Calculated properties

Formula; Space group; Case; Functional; Remark; Result
amorphous indium gallium zinc oxide with an atomic ratio of In:Ga:Zn = 1:3:6; -; "Ga atom (neighbours O at 1.84, 1.88 and 1.93 Å; H at 1.56 Å; nearest metal Zn at 3.02 Å; 1.56 Å from the defect) at an O vacancy holding one H (charge -1; as H on metal; the missing O was bonded to 2 Ga and 2 Zn; nearest metals Ga at 1.8 Å, Ga at 2.2 Å, Zn at 2.4 Å, Zn at 2.6 Å and Zn at 2.9 Å)"; r²SCAN; "not checked against measurements; a learned potential made the glass; metals trap two of the electrons, and in HSE06 such forms are almost never as stable as charge +1; without the cell's charged background, about 0.2 eV higher per unit of positive charge; with the core hole its sign may differ"; "initial-state Ga 1s binding energy relative to the average for gallium in the defect-free film 0.36 eV; ΔE_B(Ga 1s, initial state) with respect to the same site in the defect-free cell 0.14 eV"
monoclinic HfO2(010) between W(110) electrodes; -; model's 6 Hf atoms bonded to six O in the monoclinic HfO2(010) in a stack; PBEsol on r2SCAN geometries; "atoms' shifts narrowly missed their lab check; one small model of the interface; the shift's zero is unsure by a few tenths of an eV; the frozen core made Hf's shifts 21% too large in test molecules"; "average initial-state Hf 4f core-level shift relative to the mean binding energy 3–5.5 Å from the metal in monoclinic HfO2(010) -0.07 eV; lowest Hf 4f binding-energy shift in the initial-state approximation, with respect to the average for atoms 3–5.5 Å from the metal in monoclinic HfO2(010) -0.27 eV; Hf 4f initial-state CLS, maximum (ref. mean line in m-HfO2(010), 3–5.5 Å from metal) 0.20 eV"
amorphous indium gallium zinc oxide with an atomic ratio of In:Ga:Zn = 1:1:4; -; "Ga atom (bonded to 4 O; 3.48 Å from the defect) at an O vacancy (charge +2; the missing O was bonded to 1 In, 1 Ga and 2 Zn; nearest metals Zn at 1.7 Å, Zn at 2.1 Å, Ga at 2.3 Å, In at 2.7 Å and Zn at 3.1 Å)"; LAK on r2SCAN geometries; "such values missed their lab check; a learned potential made the glass"; C_Q(⁷¹Ga) -8.5 MHz
amorphous InGaZnO4 generated with a cooling rate of 3 K/ps; -; "O atom (bonded to 1 In, 1 Ga and 1 Zn; 2.46 Å from the defect) at an O vacancy holding two H (charge +2; as one H on metal and a hydroxyl; the missing O was bonded to 1 In, 1 Ga and 1 Zn; nearest metals In at 2.0 Å, Ga at 2.0 Å, Zn at 2.5 Å, Zn at 2.9 Å and Ga at 2.9 Å)"; HSE06 on r2SCAN geometries; "such values missed their lab check; a learned potential made the glass"; nuclear quadrupole coupling constant C_Q of ¹⁷O 4.08 MHz
freestanding Hf0.5Zr0.5O2 membrane with (100) faces and 6 cation layers, derived from the polar oIII polymorph (Pca2_1); -; polar axis c, Hf and Zr in alternate planes, with 1 × (3 O replaced by 2 N) on each face per 26 Å² cell; PBEsol on r2SCAN+rVV10 geometries; not checked against measurements; "surface energy γ (mean of both faces, relative to the crystal and free NH3 and H2O at 0 K) 4.73 J m-2; energy above the monoclinic bulk (space group P21/c), with NH3 and H2O referenced to the free molecules at 0 K 1311.2 meV per cation; energy of the parent bulk crystal relative to the bulk monoclinic (P21/c) phase 55.2 meV per cation; ΔE_rxn for the bare film reacting with NH3 to release H2O, per 3 O exchanged for 2 N (negative = exothermic) 5.079 eV; vacuum level offset ΔE_vac (positive polar face minus negative polar face) -0.23 eV"
hydroxylated anatase TiO2(001) with a terminal OH coverage of 4.7 per nm², in which 0.8 OH per nm² have been replaced by Cl; -; 1.28 nm² supercell; r2SCAN+rVV10; "a rebuilt layer, which a real surface needn't reach; from a provisional projection"; "average Ti-O back-bond ICOHP before surface modification (bonds that stay intact, surface Ti that receives 1 added Cl) -3.67 eV; post-modification mean ICOHP of surviving back bonds to O at surface Ti bonded to 1 added Cl -4.12 eV"
a-HfO2 (6.7 OH/nm²); -; "reaction [C5H7O2]* + Hf(NMe2)4 → NMe2* + [C5H7O2]Hf(NMe2)3* (Hf(NMe2)4 = tetrakis(dimethylamido)hafnium) at a full inhibitor layer of acetylacetone (enol) (bound by Hacac + OH* → C5H7O2* + H2O; 3.3 per nm²), less one molecule per cell,, surface cell area 1.19 nm²"; optB88-vdW//r2SCAN+rVV10; "not checked against measurements; one patch of a glass that a learned potential made; other bonds change too"; reaction energy with the products still adsorbed, referenced to the separated reactants -0.39 eV
electron-impact cracking of MoCl(CO)3 gas to MoCl(CO)2⁺ + CO + 2e⁻; -; -; ωB97M-V//ωB97X-D3(BJ); "not checked against measurements; a ground state's spin is unsure"; thermochemical threshold E_th(0 K) 9.47 eV
4H-SiC; P63mc; interstitial Ti, 4H polytype, charge +2, spin 1, about C3v symmetry, nucleus: Ti with 6 C at 2.09 to 2.34 Å and 6 Si at 2.22 to 2.53 Å, part of the defect and with the most spin; r2SCAN on HSE06 geometries; "transition-metal guests' couplings missed their lab check; much of the isotropic part may be the PAW potential's error; the orbital term is left out, and may be large; in a test radical the isotropic part was over 25% off the all-electron value"; isotropic HFCC of titanium-47 7.63 MHz
copper cluster (6 atoms) on SiO2 (α-cristobalite, (101) surface, 4.9 Si-H per nm²); -; most stable configuration found, no reaction with the surface; r2SCAN+rVV10; "this method missed its lab check; rests on an intact structure that is metastable against reacting with the surface"; "per-atom dissociation energy of the supported cluster into isolated adatoms 2.09 eV; energy per metal atom referenced to the bulk phase of the metal 1.70 eV; average binding energy per atom of the supported cluster, free-atom reference (positive = bound) 2.44 eV; reaction energy for dissociation into adsorbed fragments of 4 and 2 atoms 2.84 eV; reaction energy for dissociation into adsorbed fragments of 3 and 3 atoms 4.15 eV"
adlayer of hfac on Ir(211); -; 1.82 nm² cell, hfac: hexafluoroacetylacetonate; optB88-vdW//rev-vdW-DF2; "not checked against measurements; a forced packing, past saturation"; "adlayer formation energy per adsorbate at 3.3 nm⁻², from H2O(g), CH4(g), HF(g) and H2(g) 8.47 eV; adlayer formation energy per adsorbate at 3.8 nm⁻², from H2O(g), CH4(g), HF(g) and H2(g) 9.18 eV"
the reaction AlH(CH3)2F* → AlH(CH3)2* + F* on Al/Ir-terminated IrAl(110); -; -; RPBE//rev-vdW-DF2; "this method puts whole depositions too far uphill; a bond is so stretched that an adsorbate may be little more than its pieces"; surface reaction energy ΔE, each adsorbate in its own cell 0.73 eV
crystalline MgCl2; R-3m; etch reaction MgCl2(s) + 2 NMe3(g) → MgCl2(NMe3)2(g); RPBE//r2SCAN+rVV10; only r2SCAN+rVV10 has a lab check's verdict; net reaction energy per atom removed -0.11 eV
reaction Al(CH3)2Cl* → Al(CH3)2* + Cl* on Al-terminated γ-TiAl(110) precovered with 8.8 Cl per nm²; -; supercell area of 1.37 nm²; harmonic transition-state theory on RPBE//rev-vdW-DF2; "the surface itself rearranges; the layer rearranges into a lower form than its reference; an adsorbed state may be short-lived; the barrier may be far too high, as the path may not begin at the reactant's lowest pose; counts from the reactant's rearranged layer; the search may have missed a lower arrangement of the layer; may include a further rebuilding of the surface; the layer is metastable; getting through the layer probably has a higher barrier; may be too fast, as any rise to the separated fragments isn't counted; the reactant is unbound in this method, so this means little"; "lg(k_fwd/s⁻¹) at 200 °C -17.8; lg(k_fwd/s⁻¹) at 300 °C -13.0; lg(k_fwd/s⁻¹) at 400 °C -9.6"
amorphous SiBCN network in which 8% of the atoms are hydrogen (simulation cell Si28B24N54C8H10); -; reaction Si-N + NH3 → Si-NH2 + H-N of one molecule with one Si-N bond, transition-state structure, one representative bond of initial length 1.75 Å between the attacked Si (bound to 4 N) and the departing N (bound to 3 Si, at 99° and 125° to the bond); r2SCAN+rVV10; "the glass is a bond-switching model; the attacked bond doesn't fully break"; "net atomic charge on the attacked Si (Bader) 3.11 e; net Bader charge on the departing N -2.09 e; q_Bader(N of the molecule) -1.49 e; transferred-H Bader charge 0.40 e"
Si-substituted InGaZnO4 (R3m, 25% of the Zn sublattice, 3.1×10²¹ cm⁻³); -; crystal with separate Ga and Zn layers, neutral dopants in a periodic supercell, undoped r2SCAN lattice parameters, without SOC; TASK on r2SCAN geometries; not checked against measurements; "E_F − E_C (rigid-band approximation, undoped host at the same electron concentration) 2.621 eV; rigid-band density of states at the Fermi level of the undoped host at the same electron concentration 5.4e+21 per eV per cm³"